DFT results

| compound | symmetry | case | functional | magnetic moment on the H atom [Bohr magnetons] | magnetic moment on the O atom [Bohr magnetons] |
|---|---|---|---|---|---|
| cobalt | Fm-3m, cubic | H_i-O_i defect pair, 108-site supercell, 2.52 Å apart, sharing 2 host neighbours, H beside 6 Co, O beside 6 Co | r2SCAN | 0.01 | 0.18 |